Calculations on Pnma TcP3(100) on R-3c Al2O3(01-12) with r2SCAN+rVV10 with HSE06 band edges yield a valence-band offset (TcP3 minus Al2O3) of 4.14 eV and a conduction-band offset (TcP3 minus Al2O3) of -3.10 eV. Calculations on ZrSi(001) grown on Sc2S3(001) with r2SCAN+rVV10 (remark: this method failed a lab check: work of separation) yield an ideal work of separation (W_sep) of 1.74 J m⁻².